Pb3SnSSe3 in Cm, #8, (010) surface, 10.6 Å thick film by r²SCAN -> calculated band gap 0.85 eV